With HSE06 on r2SCAN+rVV10 geometries, we obtain for (Mg, Ta) co-doped SrTiO<sub>3</sub> perovskite (1 Mg and 2 Ta on Ti sites per 4 f.u.) (lowest in energy of the arrangements tried, relaxed to σ<sub>ij</sub> = 0, P-1 space group) (remark: not checked against measurements; its symmetry isn't settled) a calculated VBM–CBM gap of 3.20 eV.
With r2SCAN+rVV10, we obtain for a free-standing rock-salt (Fm-3m) MgO(110) slab with 10 cation layers (2×2 supercell, 2 × (O adsorbed as peroxide) per 50 Å² cell on each surface) (remark: not checked against measurements) a surface stress f along the 5.92 Å cell axis (f > 0 for tension) of -2.79 N/m, a diagonal component of the surface stress tensor perpendicular to the 5.92 Å lattice vector (tension taken as positive) of 2.72 N/m and a magnitude of the surface shear stress along the 5.92 Å cell edge of 0.00 N/m.